DFT results

| Crystal | Theory | Remark | ΔEf (vs. CH4(g), H2O(g), H2(g)) [eV] |
|---|---|---|---|
| adsorbed CH2OH on Si/Ti-terminated Ti5Si3(0001) | RPBE//rev-vdW-DF2 | the same calculation in rev-vdW-DF2 missed its lab check; its magnetic state may differ from rev-vdW-DF2's; the program warned about an electronic state | 0.64 |